r2SCAN+rVV10 run on hydroxylated α-cristobalite SiO2(101) (single silanols, 4.9 OH/nm²), V atom (in C4H13N2OV; bonded to 2 N and O, and to O of the surface) of the adsorbed product of the step O-V(NMe2)3* + H2O → O-V(NMe2)2(OH)* + HNMe2 (earlier: V(NMe2)4 binds at O-H and loses NMe2 as HNMe2), coverage = 0.61/nm2 (remark: the product may have lower forms) finished: bond length V-N = 1.82 Å, bond length V-O = 1.89 Å, bond length V-O (to the surface) = 1.81 Å, height above the adsorbate-free surface's top heavy atom = 1.3 Å